hexagonal Zn3SSe2 in P63mc, (10-10) slab, film thickness 6.9 Å by DFT-PBE => E_surf 0.29 J/m2
B2 nickel monoaluminide, (110) slab, film thickness 6.1 Å by MEAM (force field) => E_surf 1.65 J/m2
hexagonal ZrWN2 in P-6m2, (11-20) slab, film thickness 5.5 Å by BLYP (remark: doubtful: it includes the strain energy of another functional's geometry) => E_surf 0.33 J/m2
hexagonal SrCuSb in P63/mmc, (11-20) slab, film thickness 8.9 Å by DFT-PBEsol => E_surf 0.87 J/m2
cubic elemental iron (Fe) in Fm-3m, (001) slab, film thickness 3.4 Å by DFT-PBEsol (remark: doubtful) => E_surf 2.84 J/m2; vs experiment: Fe (α (bcc), Im-3m): mean surface energy 2.2 J/m²
SnPb2Ge3 in I-4m2, (100) surface, 9.0 Å film by DFT (LDA) (remark: doubtful: it includes the strain energy of another functional's geometry) => E_surf 0.76 J/m2
indium(III) antimonide-I, (110) slab, film thickness 9.4 Å by PET-OMat-S (machine-learned potential) => E_surf 0.35 J/m2
CuPt-ordered GaAlAs2, (11-20) slab, film thickness 4.1 Å by PET-OMAD-S+D3(BJ) (machine-learned potential) => E_surf 0.86 J/m2